Calculations on Sn2SbAsSTe4 [No. 12] with DFT (LDA) (remark: doubtful: it includes the strain energy of another functional's geometry) yield a formation energy from the elements of -0.21 eV atom⁻¹.
With HSE12+SOC, we obtain for the (010) facet of SrInClBr2 [No. 11] (7.1 Å slab) (remark: doubtful: it includes the strain energy of another functional's geometry) a surface energy of 0.18 J m-2.
Calculations on the (010) surface of MgAgInSe3 [Cm] (6.4 Å film) with DFT (PBEsol) yield an electron affinity (EA) of 4.23 eV.
With hybrid DFT (HSE06), we obtain for Br replacing O (1-fold site) in BaTiV2O8 [No. 164] (1 of 24 replaced) a computed largest energy gap near the Fermi level of 2.148 eV, a computed energy gap between occupied and unoccupied states of 1.464 eV, a net spin magnetization integrated over the cell of 1 μB and a maximum atom-resolved spin moment of 0.859 μB.
Calculations on YbPt3 [Pm-3m] with DFT (r2SCAN) (remark: doubtful) yield a density of states within about 0.4 eV of the Fermi energy of 4.167 states/eV per atom, a Voigt–Reuss–Hill shear modulus of 68.66 GPa, a polycrystalline Young's modulus (Hill) of 183.0 GPa, a Poisson's ratio (Voigt–Reuss–Hill average) of 0.333, a vL (polycrystal) of 3.831 km s⁻¹ and a polycrystalline shear wave velocity of 1.918 km s⁻¹.
Calculations on a neutral W-on-Mo antisite in WMoCrC3 [No. 156] (simulation box of 24 atoms) with PBEsol+DMFT yield a maximum dynamically screened moment of a d shell in the paramagnetic state of 0.082 μB and a max. instantaneous d moment of 1.851 μB.
With PET-OMat-S (machine-learned potential), we obtain for GaAl2As2Sb [No. 44] a formation energy from the elements of -0.33 eV atom⁻¹.
Calculations on PtTa2Se6 [C2/m] with rVV10 yield a density of states within about 0.4 eV of the Fermi energy of 0.188 states/eV per atom.